Simulation summary

An O atom (bonded to 2 In and 1 Zn; 3.22 Å from the defect) at an O vacancy holding one H (charge +1; as H on metal; the missing O was bonded to 2 In, 1 Ga and 1 Zn; nearest metals Ga at 1.7 Å, In at 2.4 Å, Zn at 2.6 Å, In at 2.8 Å and Zn at 3.2 Å) in InGaZnO₄ with an amorphous structure was studied in HSE06 on r²SCAN geometries (remark: such values missed their lab check; a learned potential made the glass), where its ¹⁷O quadrupolar coupling constant C_Q equals 6.05 MHz.